compound & space group & case & experiment & functional & remark & result \\
\hline
AlSc2B2 & P-6m2 & (11-20) facet & - & r²SCAN & - & surface energy 1.60 J/m² \\
Ti3Ca2O8 & C2/m & - & - & r²SCAN & - & κ_lat along the highest-conductivity axis (T = 300 K, r²SCAN) 3.33 W m⁻¹ K⁻¹ \\
Ru8Fe & I4/mmm & - & - & r²SCAN & - & total magnetic moment per atom 0.33 μB/atom \\
VZn2N3 & Cmc21 & wavelength: 405, thickness: 400, diameter: 20, bias: 0.8, gap: HSE06, bands: semilocal, electron mobility: 15 & - & a device simulation on DFT inputs & with an input set by hand & electron mobility (μe) in the PD 15.0 cm²/(V s) \\
InAu4Sb3 & Cmmm & (2 0 1) facet & - & r2SCAN+rVV10 & - & surface energy 0.65 J/m² \\
AlCuPt2 & P4/mmm & - & - & r²SCAN & - & bulk modulus B 218 GPa \\
AgPt2Mg4 & R-3m & - & - & r2SCAN, from the Fermi surface & - & mean free-carrier plasma frequency ωpl 5.63 eV \\
VNiTe2 & P-3m1 & - & - & r2SCAN+rVV10 & - & cell volume per atom 20.8 Å3/atom \\
weberite-type U2Ba2O7 & - & - & - & r2SCAN+U & the magnetic order is undecided & site magnetic moment (max.) 0.90 μ_B; net magnetization 0.00 T; min(E_non-FM) − EFM -3 meV per magnetic atom \\
ZnHo2 & I4/mmm & - & - & vdW-DF3-opt2 & - & formation energy -0.24 eV/atom \\
wurtzite-stannite copper cadmium germanium sulfide & Pmn21 & temperature: 300, mass of: Cu, mass: 107.9 & - & Boltzmann equation in r2SCAN, with Cu's mass set to 107.9 & - & directionally averaged κL at 300 K from the r2SCAN phonon BTE with one element's mass altered 3.39 W m⁻¹ K⁻¹; lattice thermal conductivity along the most conductive direction at 300 K (BTE, r2SCAN, atomic mass of one element changed) 3.66 W m⁻¹ K⁻¹; lowest directional κL at 300 K (r2SCAN, phonon BTE, mass of one element altered) 2.92 W m⁻¹ K⁻¹; ratio of κph along the most conductive direction to that along the least conductive at 300 K with one element assigned a different mass (Boltzmann transport, r²SCAN meta-GGA) 1.25; direction-averaged κL at 300 K without isotope scattering (r2SCAN phonon BTE, modified atomic mass for one element) 3.43 W m⁻¹ K⁻¹; r²SCAN BTE mode-averaged phonon linewidth normalized by frequency at 300 K with mass substitution on one element 2.05 % \\
PtLaGe & I41md & - & superconducting temperature 3.53 K (tI12 (LaPtSi type)) & anisotropic Eliashberg theory in r2SCAN & - & Tc (anisotropic Eliashberg, r2SCAN) 6.6 K \\